Compound	System	Theory	Remark	Result
a-SiO2 (4.1 OH/nm²)	reaction [C5H9O2]* + Mo(CO)6 → [C5H9O2]Mo(CO)5* + CO at a full inhibitor layer of pivalic acid (bound by tBuCOOH + OH* → C5H9O2* + H2O; 2.8 per nm²), less one molecule per cell,, 10 Pa gas pressure, 1.45 nm² cell	transition-state theory on ωB97M-V//r2SCAN+rVV10	not checked against measurements; an unconfirmed saddle; one patch of a glass that a learned potential made; the slab has a lower form; with estimated vibrations	Arrhenius activation energy of the reaction from the adsorbed state (250 °C) 1.29 eV; log10 of the rate constant of the reaction from the adsorbed state in s⁻¹ (250 °C) 0.3; log10 of the reverse rate constant in s⁻¹ (250 °C) 7.9; log10 of the reaction probability per collision (250 °C) -10.3
amorphous Si3N4 with 4.3 NH2 and 4.3 NH per nm²	reaction Ru(tmm)(CO)3 → Ru(tmm)(CO)2* + CO (Ru(tmm)(CO)3 = tricarbonyl(trimethylenemethane)ruthenium) at a full inhibitor layer of benzenethiol (bound by PhSH + NH2* → C6H5S* + NH3; 3.4 per nm²), 1.16 nm² cell, gas at 10 Pa	transition-state theory on rev-vdW-DF2//r2SCAN+rVV10	not checked against measurements; a higher saddle may lie on the way; from a constrained structure, not a true saddle; its edge-sharing tetrahedra may be unusually reactive; one patch of a glass that a learned potential made; the slab has a lower form; with estimated vibrations	Arrhenius activation energy of the reaction from the adsorbed state (250 °C) 3.08 eV; log10 of the rate constant of the reaction from the adsorbed state in s⁻¹ (250 °C) -16.3; log10 of the reverse rate constant in s⁻¹ (250 °C) 11.3; log10 of the reaction probability per collision (250 °C) -30.8
bare TiN(100) surface	reaction phenol → C6H5O* + H* (by C-H scission, on the surface's metal atoms), 10 Pa gas pressure, 1.16 nm² cell	transition-state theory on r2SCAN+rVV10	this method missed its lab check on sticking probabilities; with estimated vibrations	Arrhenius activation energy of the reaction from the adsorbed state (250 °C) 1.35 eV; log10 of the prefactor of the reaction from the adsorbed state in s⁻¹ (250 °C) 12.6; log10 of the rate constant of the reaction from the adsorbed state in s⁻¹ (250 °C) -0.5; log10 of the reverse rate constant in s⁻¹ (250 °C) 5.7; log10 of the reaction probability per collision (250 °C) -7.8
clean (110) surface of tungsten	reaction Mo(cht)(CO)3 → Mo(cht)(CO)3* (between the inhibitors; Mo(cht)(CO)3 = tricarbonyl(cycloheptatriene)molybdenum) at a full inhibitor layer of 3-hexyne (bound by hexyne → C6H9* + ½ H2; 3.4 per nm²), less one molecule per cell,, 10 Pa gas pressure, 1.48 nm² cell	transition-state theory on r2SCAN+rVV10	not checked against measurements; from a constrained structure, not a true saddle; the top may be a constrained point on the way into the layer; with estimated vibrations	Arrhenius activation energy of the reaction from the adsorbed state (250 °C) 0.46 eV; log10 of the prefactor of the reaction from the adsorbed state in s⁻¹ (250 °C) 13.5; log10 of the rate constant of the reaction from the adsorbed state in s⁻¹ (250 °C) 9.0; log10 of the reverse rate constant in s⁻¹ (250 °C) -18.1; log10 of the reaction probability per collision (250 °C) -3.5
clean (0001) surface of ruthenium	reaction Hf(NEtMe)4 → C12H31HfN4* + H* (by C-H scission; Hf(NEtMe)4 = tetrakis(ethylmethylamido)hafnium), 10 Pa gas pressure, 1.01 nm² cell	transition-state theory on r2SCAN+rVV10	this method missed its lab check on sticking probabilities; crowded by its periodic images	Arrhenius activation energy of the reaction from the adsorbed state (250 °C) 0.29 eV; log10 of the prefactor of the reaction from the adsorbed state in s⁻¹ (250 °C) 13.1; log10 of the rate constant of the reaction from the adsorbed state in s⁻¹ (250 °C) 10.3; log10 of the reverse rate constant in s⁻¹ (250 °C) 3.8; log10 of the reaction probability per collision (250 °C) 0.0
bare amorphous Al2O3 surface	reaction HfCl4 → HfCl3* + Cl*, 10 Pa gas pressure, 1.11 nm² cell	transition-state theory on r2SCAN+rVV10	this method missed its lab check on sticking probabilities; one patch of a glass that a learned potential made	Arrhenius activation energy of the reaction from the adsorbed state (250 °C) 0.47 eV; log10 of the prefactor of the reaction from the adsorbed state in s⁻¹ (250 °C) 12.2; log10 of the rate constant of the reaction from the adsorbed state in s⁻¹ (250 °C) 7.7; log10 of the reverse rate constant in s⁻¹ (250 °C) 5.9; log10 of the forward rate per site in s⁻¹, ignoring the reverse reaction (250 °C) 4.1